DFT results

Al₂SbP (I4̄2d) was studied in derived from G0W0@HSE06, where its Eg(G0W0) − Eg(HSE06) equals 0.37 eV.

Within derived from G0W0@HSE06, LiPrS₂ (R3̄m) (remark: 4f levels left out) is found to have an Eg(G0W0) − Eg(HSE06) of 0.86 eV.

Mg₂ZnTe₃ (Cc) was studied in derived from G0W0@HSE06, where its Eg(G0W0) − Eg(HSE06) equals 0.70 eV.

AuSiP (R3m) was studied in derived from G0W0@HSE06, where its Eg(G0W0) − Eg(HSE06) equals 0.18 eV.

Within derived from G0W0@HSE06, In₃AlN₄ (Cm) is found to have an Eg(G0W0) − Eg(HSE06) of 0.41 eV.

Ca2Ta2O7 (Fd-3m) was studied in derived from G0W0@HSE06, where its Eg(G0W0) − Eg(HSE06) equals 1.15 eV.

Ca₄Sb₂Te (I4̄2d) was studied in derived from G0W0@HSE06, where its Eg(G0W0) − Eg(HSE06) equals 0.46 eV.

Within derived from G0W0@HSE06, wurtzite GaP (P6₃mc) is found to have an Eg(G0W0) − Eg(HSE06) of 0.31 eV.

Within derived from G0W0@HSE06, Cd3BeS4 (I-42m) is found to have an Eg(G0W0) − Eg(HSE06) of 0.58 eV.

TeSe3O9 (Cc) was studied in derived from G0W0@HSE06, where its Eg(G0W0) − Eg(HSE06) equals 1.11 eV.

Within derived from G0W0@HSE06, InGeSe (R3̄m) is found to have an Eg(G0W0) − Eg(HSE06) of 0.28 eV.

Ba(BF4)F (Pmn21) was studied in derived from G0W0@HSE06, where its Eg(G0W0) − Eg(HSE06) equals 2.71 eV.

Cs₂Th₂Se₅ (Cmce) was studied in derived from G0W0@HSE06, where its Eg(G0W0) − Eg(HSE06) equals 0.53 eV.

In₅P₃S₃ (Cm) was studied in derived from G0W0@HSE06, where its Eg(G0W0) − Eg(HSE06) equals 0.31 eV.